Calculated properties

With PBEsol, we obtain for 4H-zinc selenide (started as P63mc (form 2)) an energy relative to the P63mc (form 1) structure of 0.920 meV/atom.
Calculations on zinc telluride with PBEsol yield an energy relative to the P63mc (form 1) structure of -3.09 meV/atom.